Crystal & Symmetry & Functional & Bulk modulus [GPa] \\
\hline
ordered YAs0.75P0.25 & Pm-3m, No. 221 & DFT-PBEsol & 85 \\
Pt-Co compound PtCo2 & Fd-3m, No. 227 & DFT-PBEsol & 247 \\
TiRu3 & Pm-3m & PBEsol+SOC & 274 \\
V-Mo compound VMo5 & Cmmm, No. 65 & DFT-HSE06 & 276 \\